When rhombohedral AlO₃Y (No. 155) is calculated with MACE-MPA-0 (machine-learned potential), the E_form is -3.24 eV per atom. In the lab, AlO3Y (perovskite, Pnma) shows a formation enthalpy of -1813.4 kJ/mol (298 K).